Simulation summary

Task: estimate the RPBE on r2SCAN+rVV10 geometries result for one Re atom on free-standing graphene with a six-atom hole (one ring) whose 6 rim atoms each carry one H (remark: the same calculation in r2SCAN+rVV10 missed its lab check; a second code binds it more weakly; a lower state that displaces an atom of the sheet isn't counted).
Answer: binding energy at the most stable site, relative to the free atom (positive = bound) 0.05 eV